1. Si(001) 2×1 surface without co-adsorbates, reaction Ge2H5* → GeH2* + GeH3* (decomposition of an adsorbed fragment; the group's GeH3 moves to a surface Si atom that is two bonds from its site, and its Ge atom bonds to a surface Si atom that is three or more bonds from its site) at the two atoms of one dimer (Si-Ge2H5 and Si-H), 2.36 nm² surface cell: r2SCAN+rVV10 (remark: other bonds change too; the surface rearranged as it relaxed) ZPE correction to the reaction energy 0.01 eV